DFT results

Crystal & Symmetry & Theory & Ratio of absorption cross-section to particle volume for a small sphere suspended in water at wavelengths of 400 to 700 nm [μm²/μm³] & Ratio of absorption cross-section to particle volume for a small sphere suspended in water at wavelengths of 700 to 1350 nm [μm²/μm³] \\
\hline
MgCuGe & P4/nmm & r2SCAN & 17 & 6.2 \\
hexagonal Laves phase ZrAl$_2$ & - & r2SCAN & 11 & 4.0 \\